Calculated properties

Calculations on Co5Si [Cmmm] with r²SCAN yield a Si magnetic moment of -0.05 μB.

With r2SCAN+U, we obtain for CuNiV<sub>4</sub>O<sub>12</sub> [C2, #5] a Cu magnetic moment of 0.69 μB and a Ni magnetic moment of 1.68 μB.

Calculations on NiTi<sub>3</sub>Sb<sub>2</sub>(PO<sub>4</sub>)<sub>6</sub> [R3, #146] with r2SCAN+U yield a Ni magnetic moment of 1.70 μB.

With r²SCAN, we obtain for AcCmV<sub>2</sub>O<sub>8</sub> [I-4m2, #119] a magnetic moment per Cm site of 6.52 μB.

With r2SCAN+rVV10, we obtain for Cs2Ag2UTe4 [C2/m] a U magnetic moment of 2.19 μB.

Calculations on HfTiFe<sub>4</sub> [F-43m, #216] with r²SCAN yield a Hf magnetic moment of -0.51 μB, a Ti magnetic moment of -1.14 μB and a Fe magnetic moment of 2.49 μB.

Calculations on CuCr<sub>4</sub>SnSe<sub>8</sub> [F-43m, #216] with r²SCAN yield a Cu magnetic moment of -0.09 μB and a Cr magnetic moment of 2.97 μB.

With r2SCAN+rVV10, we obtain for Na<sub>2</sub>CeNpTe<sub>4</sub> [P2/m, #10] a Ce magnetic moment of 1.06 μB and a Np magnetic moment of 3.84 μB.